compound & symmetry & case & theory & remark & result \\
\hline
H at an interstitial site in amorphous InGaZnO$_{4}$ formed by cooling at 270 K/ps & - & 168-atom supercell, sample 3, E$_{F}$ at the CBM, referenced to ½H$_{2}$ & HISS & a learned potential made the glass; not checked against measurements; includes a lasting rearrangement of the glass & lowest formation energy over all sites for a hydroxyl next to two trapped electrons at charge -1 -0.11 eV \\
rhodium aluminide & Pm$\bar{3}$m & unsupported 0.77-nm-thick nanosheet with (111) faces, made, 9 atomic layers, symmetric Al termination & PBEsol on rescaled r²SCAN geometries & not checked against measurements & energy per atom relative to the bulk crystal at 0 K (excess atoms referenced to Al metal) 0.356 eV per atom; nominal-area surface energy γ (0 K, excess atoms at the chemical potential of bulk Al metal) 1.68 J/m2 \\
gas-phase reaction Mo(MeCp)(CO)(NO) + SiH3OH → MoH(OSiH3)(MeCp)(CO)(NO) & - & second reactant: a molecular model of a lone silanol, in its smallest model; surface modeled: silica & transition-state theory with Eckart tunneling on ωB97M-V//ωB97X-D3(BJ) & not checked against measurements; overstated, as the saddle lies below the reactants & log10 of the per-collision reaction probability at 100 °C in the high-pressure limit -4.3; log10 of the per-collision reaction probability at 200 °C in the high-pressure limit -4.7; log10 of the per-collision reaction probability at 300 °C in the high-pressure limit -5.0; log10 of the per-collision reaction probability at 400 °C in the high-pressure limit -5.1 \\
surface-bound CH$_{3}$C on the Si-terminated (112) plane of tetragonal-phase WSi$_{2}$ & - & supercell area of 1.24 nm² & rev-vdW-DF2 & - & surface work function at 0.8 adsorbates/nm² 4.43 eV; mean Bader charge per adsorbate at 0.8 per nm² -1.61 e; surface work function at 3.2 adsorbates/nm² 4.06 eV; mean Bader charge per adsorbate at 3.2 per nm² -1.65 e; surface work function at 4.8 adsorbates/nm² 3.96 eV; mean Bader charge per adsorbate at 4.8 per nm² -1.67 e \\
single Re adatom on a free-standing pristine 1T-PtSe$_{2}$ monolayer & - & - & r²SCAN+rVV10 & this method missed its lab check; a second code binds it more weakly & binding energy at the most stable site, relative to the free atom (positive = bound) 4.56 eV \\
gaseous TiF(OH)3⁻ & - & doublet, anion of: fluorotrihydroxotitanium & ωB97X-D3(BJ) & - & d(Ti–F) 1.878 Å; shortest center-to-ligand Ti-O distance 1.918 Å; maximum Ti–O distance (central atom to ligand) 1.931 Å; smallest F–Ti–O bond angle 108 degrees; largest angle subtended at Ti by F and O 117 degrees; smallest angle subtended at titanium by two bonded oxygen atoms 105 degrees \\
Br-loss channel forming CH⁻ in DEA to gaseous CHBr & - & - & r²SCAN-D4//ωB97X-D3(BJ) & not checked against measurements; a ground state's spin is unsure & thermodynamic threshold energy at 0 K 2.14 eV \\
gas-phase reaction [SrCl2]2 → 2 SrCl2 & - & - & r²SCAN-D4//PBE0-D3(BJ) & not checked against measurements & Δ$_{diss}$H(298 K) 233.7 kJ/mol \\
corundum (aluminum oxide) & - & Ga-vacancy pair (GaAl–VO), charge +2, atom: Al with 5 O at 1.78 to 1.93 Å, 2.2 Å from the defect & HSE06 ΔSCF on r²SCAN geometries & such values missed their lab check, which had only other elements & Al 2p BE shift vs. pristine crystal 1.07 eV \\
gallium nitride & - & As-vacancy pair (AsN–VN), charge 0, spin 1/2, about Cs symmetry, nucleus: Ga with 3 N at 1.95 to 1.97 Å and 1 Ga at 2.61 Å, 3.21 Å from the atom with the most spin & r²SCAN on HSE06 geometries & - & C$_{Q}$(⁶⁹Ga) 20.2 MHz; atomic spin population (Voronoi partitioning) 0.095 electrons \\
HCOOH on clean TiN(100) & - & coverage 0.86 per nm², reacted: split into CHO2 (on Ti) and H (on N), 1 O-H bond opened & r²SCAN+rVV10 & this method missed its lab check; other products may be lower & adsorption energy of the reacted state relative to the gas-phase molecule (negative if exothermic) -1.88 eV \\
tetragonal (P42/nmc) ZrO2 with Sc on 3.12% of the cation sites and Cl on 1.56% of the anion sites & - & stress-free, one quasi-random Zr31ScO63Cl cell & LDA & the same calculation in r2SCAN+rVV10 missed its lab check; functionals disagree widely & mean strain-clamped static permittivity, electronic plus ionic 47.5; minimum principal value of the static relative permittivity tensor at fixed strain 19.9; intermediate principal static κ at fixed strain 61.1; maximum principal value of the clamped static dielectric tensor (constant strain) 61.4 \\
amorphous multicomponent oxide with In, Ga and Zn cations in a mole ratio of 1:3:2 & - & O atom (bonded to 2 Ga and 1 Zn; 3.90 Å from the defect) at interstitial H (charge +1; as a hydroxyl; nearest metals Zn at 2.4 Å, Zn at 2.5 Å, Ga at 2.6 Å, Zn at 2.7 Å and In at 2.7 Å) & r2SCAN & such values missed their lab check; a learned potential made the glass & ¹⁷O quadrupole coupling constant (C_Q) 5.25 MHz; asymmetry η$_{Q}$ of the quadrupole coupling tensor 0.28 \\
a-Al$_{2}$O$_{3}$/a-InGaZnO$_{4}$ interface with a nearby oxygen vacancy & - & 3-coordinated site (all Al) in amorphous Al$_{2}$O$_{3}$, 3.1 Å away from interface 2 & HSE06 & one site in one model & net spin polarization N↑ − N↓ in charge state +1 1 μB; shortest Al–Al internuclear distance across the vacancy with defect charge q = +1 2.88 Å; largest Hirshfeld-projected spin on any one atom, an Al atom, charge state +1 0.35 μB \\
the product complex of the gas-phase ligand exchange TaCl5 + Zn(C2H5)2 → Ta(C2H5)Cl4 + Zn(C2H5)Cl & - & singlet & ωB97M-V//ωB97X-D3(BJ) & not checked against measurements & enthalpy relative to the separated reactants at 298 K -109.0 kJ/mol \\
aqueous-phase H$_{2}$O$_{2}$ oxidation of the Ge-H bond in the GeH(GeH$_{3}$)(OH)-H cluster model of Ge & - & concerted oxidation with 3 additional explicit waters, etchant concentration 1 mol L⁻¹ & ωB97M-V/C-PCM//B3LYP-D4 & this method missed its lab check; B3LYP-D4 and ωB97M-V disagree, so the saddle may be misplaced; probably too high, as this functional overestimates saddles with a long O-O bond; ωB97M-V's barriers for Ge and SiGe are far above those from measured etch rates & maximum Gibbs energy rise from the reactants or any minimum to a later transition state at 25 °C 164.4 kJ/mol; log10 of the Eyring rate constant per bond (s⁻¹) at 25 °C and 1 M etchant -16.0 \\
monolayer MoS2, after adsorbing 2.9 H per nm² & - & 1.40 nm² cell & r²SCAN+rVV10 & - & average Bader charge, before surface modification, on surface Mo atoms that receive 1 added H 1.33 e; average Bader charge on surface Mo atoms with 1 added H, after surface modification 1.37 e; initial mean bond distance to back-bonded S neighbours, intact bonds, for surface Mo that takes up 1 added H 2.403 Å; mean interatomic distance along intact Mo–S back bonds in the modified surface, for surface Mo binding 1 added H 2.427 Å \\
TiAlN2 & I41/amd & interstitial Ag, an ordered alloy & RPBE on r²SCAN geometries & not checked against measurements & solution energy of Ag relative to bulk Ag 11.16 eV \\
second transition state in the aqueous cleavage of the Si-O bond of Si(OSiH3)F2-OSiH3 (a cluster model of SiO2) by NH2OH (by its O) & - & 3 further explicit waters, etchant at 1 mol/L, associative path; at this point: Si-O forms & ωB97M-V/SMD//B3LYP-D4 & - & bond order (Wiberg) of the Si–O linkage to the departing fragment 0.63; partial charge on the central Si from IAO population analysis 1.93 e; net atomic charge of the leaving O from IAO population analysis -1.01 e; Wiberg bond order of the Si–O bond being formed 0.08 \\
Al5/Ti(0001) & - & lowest-energy isomer identified, without surface reaction & r²SCAN+rVV10 & this method missed its lab check; a larger cell may hold a lower, longer shape; the slab's magnetism may be an artefact & E$_{b}$/n relative to isolated adatoms (positive = attractive) 0.39 eV; adatom detachment energy (one atom, final state an isolated adatom) 0.60 eV; energy per atom relative to the bulk metal -0.31 eV; average binding energy per atom of the supported cluster, free-atom reference (positive = bound) 4.05 eV; splitting energy into 3-atom + 2-atom adsorbed clusters 0.82 eV \\
methylated amorphous SiO$_{2}$ as a model for SiOCH, with 2.8 Si–CH$_{3}$ nm⁻² and 1.4 OH nm⁻² & - & full inhibitor layer of trimethoxy(phenyl)silane (bound by SiPh(OMe)3 + H* → SiC8H11O2* + CH4O), grafting density 0.7 molecules/nm², 1.45 nm² simulation cell & r²SCAN+rVV10 & another form might fill its gaps; one patch of a glass that a learned potential made; the slab may have a lower form; this layer may not form & average silicon–oxygen distance for the bonds that attach the adsorbate to the surface 1.62 Å; average Bader charge on each molecule's largest adsorbed fragment 0.86 e; change in cell dipole moment relative to the uninhibited surface, positive with the positive end outward 0.20 e Å \\
Mo(110) clean surface & - & reaction AlMe* → Al* + Me* (further dissociation; following AlMe3 → AlMe2* + Me* and then AlMe2* → AlMe* + Me*; the grafted Al is bonded to four Mo of the surface), 1.12 nm² supercell & r²SCAN+rVV10 & - & transition-state Bader charge of the reacting Mo atom -0.04 e; transition-state Bader charge of the reacting Al atom 0.82 e; transition-state Bader charge of the reacting C atom -0.66 e \\
free-standing monolayer GaS & - & - & r²SCAN+rVV10 & such values missed their lab check & E$_{VBM}$ vs. vacuum -6.49 eV \\
adlayer of dmap on Al-terminated θ-CuAl2(001) & - & 1.83 nm² cell, dmap: 1-dimethylamino-2-propoxide & optB88-vdW//rev-vdW-DF2 & not checked against measurements; the surface itself rearranges; may be far too high, as forms that rebuild the surface were set aside & average formation energy ΔE$_{form}$ per adsorbed species at 4.4 adsorbates/nm², with gaseous CH$_{4}$, H$_{2}$O, NH$_{3}$ and H$_{2}$ as references 2.87 eV \\